Relaxed structures from a DFT study of one Y atom on free-standing monolayer 1H-MoTe2 with O in place of one Te of the upper face

They can include metastable forms and reference structures, such as a clean host or a free molecule. Learned potentials proposed many of the starting structures, and made any amorphous part.

A slab (Mo21OTe41Y, net moment 1 μB), relaxed in r2SCAN+rVV10:
64
Lattice="15.928 3.0653 0 -10.6187 12.2614 0 0 0 18" pbc="T T F"
Te 5.219 14.076 5.665
Y 0.03 0.816 7.444
Te -7.178 12.256 8.65
Te -1.736 3.038 8.7
Te 1.773 3.04 8.712
Te 5.338 3.075 8.691
Te 8.901 3.088 8.705
Te 12.508 3.063 8.651
Te -3.538 6.145 8.713
Te 3.555 6.149 8.726
Te 10.618 6.15 8.696
Te 0.019 6.153 8.709
Te 7.081 6.156 8.721
Te -5.335 9.209 8.705
Te -1.763 9.21 8.716
Te 1.81 9.235 8.737
Te 5.312 9.23 8.736
Te 8.819 9.244 8.734
Te -3.555 12.28 8.707
Te 0.035 12.273 8.703
Te 3.645 12.352 8.72
Te 6.978 12.36 8.722
O 5.32 15.293 9.399
Mo 1.599 0.84 10.461
Mo 5.242 1.036 10.477
Mo 14.354 3.91 10.457
Mo 0.015 4.089 10.491
Mo 3.566 4.066 10.491
Mo 7.106 4.093 10.498
Mo 10.713 4.105 10.483
Mo 12.397 7.133 10.485
Mo -5.307 7.17 10.509
Mo -1.757 7.152 10.506
Mo 1.781 7.163 10.52
Mo 5.314 7.17 10.53
Mo 8.858 7.17 10.511
Mo -7.127 10.249 10.488
Mo -3.557 10.232 10.496
Mo 0.013 10.239 10.51
Mo 3.579 10.279 10.539
Mo 7.048 10.283 10.535
Mo -1.75 13.302 10.489
Mo 1.83 13.314 10.486
Mo 5.309 13.587 10.541
Te -1.715 2.939 12.231
Te 1.744 2.936 12.23
Te 5.321 3.057 12.287
Te 8.915 3.085 12.273
Te 12.533 3.074 12.281
Te -3.527 6.114 12.29
Te 0.009 6.118 12.305
Te 3.54 6.106 12.306
Te 7.097 6.134 12.307
Te 10.65 6.133 12.29
Te -5.338 9.225 12.289
Te -1.774 9.213 12.292
Te 1.788 9.23 12.309
Te 5.315 9.224 12.335
Te 8.841 9.234 12.305
Te -7.194 12.268 12.284
Te -3.566 12.291 12.264
Te 0.032 12.295 12.284
Te 3.613 12.389 12.313
Te 7.008 12.393 12.307

A slab (Mo21OTe41Y, net moment 1 μB), relaxed in r2SCAN+rVV10:
64
Lattice="15.928 3.0653 0 -10.6187 12.2614 0 0 0 18" pbc="T T F"
Te -9.512 11.636 5.6
Y 15.766 3.164 7.916
Te -7.198 12.261 8.749
Te 1.697 2.914 8.794
Te -1.708 2.966 8.811
Te 5.303 3.058 8.774
Te 8.886 3.092 8.791
Te 12.522 3.099 8.812
Te -3.537 6.124 8.793
Te 0.007 6.118 8.783
Te 3.524 6.106 8.775
Te 7.077 6.148 8.771
Te 10.621 6.159 8.778
Te -5.339 9.229 8.793
Te -1.77 9.214 8.786
Te 1.793 9.242 8.78
Te 5.31 9.232 8.77
Te 8.817 9.255 8.789
Te -3.569 12.29 8.795
Te 0.024 12.3 8.789
Te 3.632 12.428 8.791
Te 7.022 12.402 8.752
Mo 1.526 0.802 10.572
Mo 5.243 1.034 10.588
Mo 3.511 4.032 10.562
Mo 14.41 3.964 10.636
Mo 0.006 4.057 10.587
Mo 7.083 4.102 10.568
Mo 10.679 4.129 10.578
Mo 12.406 7.118 10.578
Mo -5.318 7.172 10.576
Mo -1.761 7.154 10.575
Mo 1.774 7.168 10.562
Mo 5.299 7.165 10.56
Mo 8.841 7.183 10.57
Mo -3.549 10.241 10.577
Mo 0.011 10.248 10.572
Mo -7.138 10.269 10.583
Mo 3.577 10.298 10.562
Mo 7.036 10.302 10.582
Mo -1.762 13.31 10.579
Mo 1.81 13.332 10.59
Mo 5.374 13.64 10.569
O 0.01 0.016 11.671
Te 3.527 6.104 12.343
Te 1.802 9.237 12.348
Te 1.723 2.949 12.359
Te -1.725 3.005 12.4
Te 5.295 3.075 12.361
Te 8.88 3.1 12.359
Te 12.487 3.1 12.4
Te -3.535 6.124 12.359
Te 0.015 6.129 12.363
Te 7.07 6.152 12.36
Te 10.623 6.158 12.37
Te -5.334 9.226 12.364
Te -1.765 9.212 12.364
Te 5.294 9.226 12.355
Te 8.817 9.244 12.361
Te -7.193 12.291 12.384
Te -3.562 12.289 12.366
Te 0.021 12.291 12.37
Te 3.621 12.388 12.361
Te 6.998 12.378 12.376

A slab (Mo21OTe41), relaxed in r2SCAN+rVV10:
63
Lattice="15.928 3.0653 0 -10.6187 12.2614 0 0 0 18" pbc="T T F"
Te 5.135 15.233 6.925
Te 12.303 3.059 7.294
Te -0.007 6.173 7.348
Te 3.523 6.268 7.287
Te -3.46 12.169 7.28
Te -0.03 12.246 7.337
Te 3.497 12.227 7.286
Te -1.756 2.977 7.396
Te 8.769 3.047 7.367
Te 1.7 3.153 7.351
Te -3.543 6.064 7.389
Te 7.032 6.111 7.396
Te 10.575 6.114 7.375
Te -5.27 9.124 7.355
Te -1.779 9.151 7.375
Te 1.744 9.218 7.363
Te 5.309 9.22 7.373
Te 8.824 9.196 7.395
Te -7.049 12.155 7.36
Te 7.02 12.325 7.393
Te 5.159 2.989 7.493
Mo 14.195 3.846 9.052
Mo 1.751 13.277 9.096
Mo 5.124 13.448 9.052
Mo 3.131 1.816 9.181
Mo 7.024 4.062 9.183
Mo 10.557 4.061 9.153
Mo -0.036 4.191 9.172
Mo 3.397 4.418 9.186
Mo -5.299 7.116 9.184
Mo -1.767 7.117 9.176
Mo 8.809 7.144 9.183
Mo 12.365 7.077 9.168
Mo 1.767 7.187 9.175
Mo 5.268 7.175 9.18
Mo -6.997 10.118 9.171
Mo -3.528 10.19 9.174
Mo -0.024 10.22 9.156
Mo 3.521 10.227 9.152
Mo 7.046 10.249 9.171
Mo -5.106 13.006 9.183
Mo -1.796 13.253 9.157
O 5.009 15.161 9.948
Te -1.725 2.877 10.881
Te 5.165 2.986 10.876
Te 12.391 3.031 10.922
Te 0.016 12.275 10.933
Te 3.517 12.317 10.929
Te 6.947 12.404 10.884
Te 8.801 3.039 10.963
Te 1.697 3.163 11.012
Te -3.533 6.048 10.967
Te 7.033 6.112 10.97
Te 10.589 6.093 10.965
Te -0.005 6.173 11.001
Te -5.271 9.13 10.999
Te -1.764 9.162 10.964
Te 1.752 9.244 10.962
Te 5.295 9.244 10.967
Te 8.813 9.208 10.968
Te -7.036 12.145 11.001
Te 3.519 6.283 11.075
Te -3.43 12.173 11.062
